Formula, Symmetry, Case, Method, "Shortest C–Zn bond length, q = -1 [Å]", "C off-site displacement, q = -1 [Å]", "Shortest C–Zn bond length, q = -2 [Å]", "C off-site displacement, q = -2 [Å]"
MgZn7Se8, F-43m, "C on Se's site, an ordered alloy, on the 16e site with 3 Zn + 1 Mg neighbours at a mean 2.47 Å", DD-RSH-CAM, 2.00, 0.12, 1.95, 0.08